DFT results

formula, space group, case, method, remark, result
NiAl, Pm-3m, "free-standing 0.72 nm thick (100) film, 5 atomic layers, both faces Al-terminated, with 6.1 H atoms/nm² adsorbed in an ordered layer on the top face, 300 K, current along [010]", r2SCAN, not checked against measurements, ballistic conductance divided by width (Gb/W) 7.02 G₀/nm; ballistic conductance per unit area 0.760 ×10¹⁵ S/m²; ballistic conductance per area normalized to the bulk value 0.769; (σ/τ)/(σ/τ)_bulk at equal constant τ 0.862
RhSi, P213, "free-standing 0.54 nm thick (111) film, 8 atomic layers, unlike faces with the top one Rh-terminated and cut 0.81 Å above the next Si layer, 300 K, current along [1-21]", RPBE on rescaled r2SCAN geometries, not checked against measurements, ballistic conductance divided by width (Gb/W) 2.63 G₀/nm; ballistic conductance per unit area 0.372 ×10¹⁵ S/m²; ballistic conductance per area normalized to the bulk value 3.56; (σ/τ)/(σ/τ)_bulk at equal constant τ 2.28
NbAs, I41md, "free-standing 1.77 nm thick (001) film, 12 atomic layers, unlike faces with the top one Nb-terminated, 300 K, current along the less conductive in-plane <100> axis", RPBE on rescaled r2SCAN geometries, not checked against measurements, G_ball/W (ΔEF = -0.2 eV) 8.85 G₀/nm; G_ball/W (ΔEF = -0.1 eV) 7.64 G₀/nm; G_ball/W (ΔEF = +0.1 eV) 4.76 G₀/nm; G_ball/W (ΔEF = +0.2 eV) 5.25 G₀/nm
MoP, P-6m2, "freestanding (10-10) thin film (t = 0.84 nm), 6 atomic planes, asymmetric terminations, P-terminated upper surface with an ordered array of 9.7 N adatoms per nm², 300 K, current parallel to [0001]", r2SCAN, not checked against measurements; the adsorbed layer is unstable against desorbing as molecules, G_ball/W (ΔEF = -0.2 eV) 6.20 G₀/nm; G_ball/W (ΔEF = -0.1 eV) 6.09 G₀/nm; G_ball/W (ΔEF = +0.1 eV) 7.13 G₀/nm; G_ball/W (ΔEF = +0.2 eV) 7.79 G₀/nm